Calculated properties

## a shorted capacitor of wurtzite AlN (0001) between Pt(111) electrodes, 8 cation planes thick, fcc Pt strained to fit the film, abrupt single-domain model, with 1/3 N added for each outermost cation at its top interface, polarized toward the top interface
PBEsol with a finer k-mesh on r2SCAN+rVV10 geometries results
remark: not checked against measurements; an electrode reconstructed; an electrode reconstructed in the reference capacitor; includes any change in the interface's reconstruction
uncorrected N incorporation energy at the stoichiometric interface, referenced to N₂ at 0 K: 1.11 eV per N added

## the reaction HCOOH* → HCO* + OH* on Mo(110) precovered with 2.3 (EtCp) per nm², 1.75 nm² cell
harmonic transition-state theory on optB88-vdW//rev-vdW-DF2 results
remark: the same calculation in rev-vdW-DF2 missed its lab check on clean surfaces' barriers
log10 of the forward rate constant in s⁻¹ at 200 °C: 9.2
log10 of the forward rate constant in s⁻¹ at 300 °C: 9.9
log10 of the forward rate constant in s⁻¹ at 400 °C: 10.4
log10 of the site-normalized backward rate constant in s⁻¹ at unit coverages, 300 °C: -2.0

## subsurface O interstitial in W(110), the most weakly bound atom of an adsorbed layer of 5.3 O atoms/nm² (3 per cell), with the others left on the surface, most stable site 2.15 to 4.3 Å deep
rev-vdW-DF2 results
remark: not fully relaxed
height of O relative to the top atomic plane of the clean surface: -3.71 Å
nearest O–W separation: 1.97 Å
distance between O and its nearest O neighbour in the adsorbed layer: 5.73 Å
q_Bader(O): -1.24 e

## amorphous Ga-Zn oxide (Ga:Zn = 5:1), O atom (bonded to 3 Ga; 3.50 Å from the defect) at an O vacancy (charge +2; the missing O was bonded to 3 Ga; nearest metals Ga at 2.2 Å, Ga at 2.5 Å, Ga at 2.6 Å, Ga at 3.1 Å and Zn at 3.1 Å)
HSE06 on r2SCAN geometries results
remark: such values missed their lab check; a learned potential made the glass
¹⁷O quadrupole coupling C_Q (eQV_zz/h): 5.04 MHz

## Ge-I, interstitial Co atom (Coᵢ), at the measured lattice, charge +1, spin 1, about Td symmetry, nucleus: Ge with 4 Ge at 2.44 to 2.45 Å, 4.98 Å from the atom with the most spin, mean of 4 alike
HSE results
remark: the isotropic part lacks core polarization
⁷³Ge Fermi contact hyperfine interaction: 1.18 MHz
b(⁷³Ge) (hyperfine tensor with A∥ = a + 2b): 0.03 MHz

## h-BN, substitutional Mg impurity at the B site (MgB), net spin 2 μB at charge +1 and 1 μB at charge 0
HSE results
remark: it has rearranged away from the named sites; such barriers missed their lab check, and real ones can be far lower
classical hole capture barrier at charge 0 from the configuration coordinate diagram: 0.09 eV
Marcus hole-capture barrier, q = 0: 0.07 eV

## rhombohedral BaTiO₃, substitutional Be impurity at the Ba site (BeBa)
HSE results
remark: the carriers may be the host's own; a charge may not be stable
highest stable charge q: 2 e

## cubic Ir(110) surface [Fm-3m], 16.3 Å slab, with a stepped cut in a cell of 2.72 × 7.69 Å, for the Ir atom 2.46 Å below the outermost atom
r²SCAN results
remark: r2SCAN probably overstates the clean faces' magnetism
Bader effective charge Q: -0.07 e
minimum Ir-Ir distance: 2.678 Å

## single Ir adatom at a B step (with a triangular microfacet) of fcc Co(111)
transition-state theory on r2SCAN+rVV10 with RPBE's prefactor results
remark: this method missed its lab check on barriers; the adatom is metastable, as it's lower once it enters or rearranges the surface
single-path hop rate of a step-attached adatom along the step foot at 25 °C: 290000 s⁻¹
single-path hop rate of a step-attached adatom along the step foot at 100 °C: 6.6e+06 s⁻¹
single-path hop rate of a step-attached adatom along the step foot at 250 °C: 2.3e+08 s⁻¹
single-path hop rate of a step-attached adatom along the step foot at 400 °C: 1.6e+09 s⁻¹

## wurtzite CaO with 1 Be for Ca in 16 formula units, stress-free
DFT-LDA results
remark: not checked against measurements; the wurtzite cell's phonons weren't tested
ΔE vs. the rock-salt structure: 202.8 meV per formula unit

## HfZrO₄ [Pc], F–Al complex (FO–AlHf), polar orthorhombic phase, Hf and Zr in alternate (001) planes, charge -1, spin 1/2, on the O site with 2 Hf and 1 Zr at a mean 2.11 Å, about C1 symmetry, nucleus: F with 1 Al at 1.93 Å, 1 Hf at 2.40 Å and 1 Zr at 2.56 Å, part of the defect, 2.56 Å from the atom with the most spin
r2SCAN on HSE06 geometries results
local spin population from Voronoi analysis: 0.009 electrons

## isolated Pt adatom on Ti(0001) at an A step (square microfacet)
transition-state theory on r2SCAN+rVV10 with PBEsol's prefactor results
remark: this method missed its lab check on barriers; the search for paths was incomplete; the prefactor is assumed, and may be tenfold off
exchange rate per path for step descent at 25 °C: 9.4e+06 s⁻¹
exchange rate per path for step descent at 100 °C: 1.1e+08 s⁻¹
exchange rate per path for step descent at 250 °C: 1.9e+09 s⁻¹
exchange rate per path for step descent at 400 °C: 8.9e+09 s⁻¹